- otherwise clean Si(001)-2×1, reaction SiH2* → SiH* + H* (decomposition of an adsorbed fragment; the group's H moves to a surface Si atom that is two bonds from its site) bridging the two atoms of one dimer (Si and Si), 2.36 nm² cell: r²SCAN+rVV10 zero-point correction to the activation barrier -0.10 eV
- alpha-cristobalite SiO<sub>2</sub> (101) surface, single silanol coverage 4.9 /nm², reaction O-AlMe2* + H → O-AlMe* + CH4 (ligand's removal by a hydrogen atom; following O-H* + AlMe3 → O-AlMe2* + CH4; the grafted Al is bonded to one O and one OH of the surface), surface supercell of 1.63 nm²: r²SCAN+rVV10 zero-point vibrational energy (ZPVE) correction to the barrier height, measured from the adsorbed state 0.12 eV, ZPE contribution to the saddle-point energy relative to the separated reactants 0.14 eV, ZPE shift of the initial-state adsorption energy (before reaction) 0.02 eV, ZPE contribution to the overall reaction energy, with reactants and products both at infinite separation 0.23 eV
- clean TiN(100), reaction MoF6 → MoF5* + F* (dissociative adsorption), surface supercell of 1.16 nm²: r²SCAN+rVV10 (remark: a structure isn't fully relaxed; its electronic state is in doubt) zero-point vibrational energy (ZPVE) correction to the barrier height, measured from the adsorbed state 0.01 eV, ZPE contribution to the saddle-point energy relative to the separated reactants 0.01 eV
- β-Si<sub>3</sub>N<sub>4</sub>(0001) surface terminated with 6.0 F and 6.0 NH per nm², ligand transfer F* + SiCl4 → Cl* + SiFCl3, which hands Cl to a top Si atom (originally bonded to 3 N and 1 F), cell area 1.50 nm²: r²SCAN+rVV10 ΔZPE of activation from the adsorbed state -0.01 eV, change in zero-point energy from the separated reactants to the transition state 0.00 eV, zero-point energy change upon adsorption prior to reaction 0.01 eV, ZPE(separated products) − ZPE(separated reactants) 0.00 eV
- clean Si(001)-(2×1) surface, reaction SiH2Cl2(g) → SiHCl2* + H* (dissociative adsorption; SiHCl2 goes to the P atom and H to the Si atom) at the two atoms of one dimer (bare Si and bare P), surface supercell of 2.36 nm²: r²SCAN+rVV10 zero-point vibrational energy (ZPVE) correction to the barrier height, measured from the adsorbed state -0.02 eV, ZPE contribution to the saddle-point energy relative to the separated reactants -0.01 eV, ZPE shift of the initial-state adsorption energy (before reaction) 0.01 eV, ZPE(product) − ZPE(separated reactants) 0.03 eV
- Cl-covered Cu(100) (5.9 Cl atoms per nm² on the terrace), etch step *CuCl + *Cl → CuCl2(g) (the Cu is an adatom, and takes Cl from the terrace), cell area 1.01 nm²: r²SCAN+rVV10 zero-point correction to the activation barrier -0.01 eV
- otherwise hydrogen-covered silicon (001)-(2×1) surface, reaction Si2H6(g) → SiH3* + SiH3* (dissociative adsorption; SiH3 goes to the Sb atom and SiH3 to the Si atom) at the two atoms of one dimer (bare Si and bare Sb), surface supercell of 2.36 nm²: r²SCAN+rVV10 (remark: other bonds change too; the surface rearranged as it relaxed) ΔZPE‡ from the initial state of the path -0.09 eV, ZPE contribution to the saddle-point energy relative to the separated reactants -0.07 eV, ZPE(product) − ZPE(separated reactants) 0.01 eV
- bilayer-stepped 4H-SiC(0001), otherwise H-saturated, reaction H(g) + Cl* → HCl(g) (abstraction by a radical) at a surface C atom at a step's edge, co-adsorbed H on an adjacent C, slab supercell with 2.62 nm² surface area per side: r²SCAN+rVV10 zero-point vibrational energy (ZPVE) correction to the barrier height, measured from the adsorbed state -0.01 eV, ZPE contribution to the saddle-point energy relative to the separated reactants 0.02 eV, ZPE shift of the initial-state adsorption energy (before reaction) 0.02 eV, ZPE contribution to the overall reaction energy, with reactants and products both at infinite separation 0.13 eV